Computed values

| Formula | Space group | Method | Result |
|---|---|---|---|
| AlBe2PN4 | Pc, monoclinic | r2SCAN+rVV10 | density 3.26 g/cm³; cohesive energy 5.63 eV/atom |
| Mg3GeO5 | P63/mmc | r2SCAN meta-GGA | density 4.10 g/cm³; energy above competing phases 289 meV/atom; cohesive energy 4.95 eV/atom |
| GaMo3N5 | Cm | r2SCAN meta-GGA | density 7.61 g/cm³; energy above competing phases 83 meV/atom; cohesive energy 5.35 eV/atom; states at Fermi level 0.08 per eV per atom |
| AlBiSe2F4 | P21/c, monoclinic | r2SCAN+rVV10 | density 5.67 g/cm³; energy above competing phases 61 meV/atom; cohesive energy 4.33 eV/atom |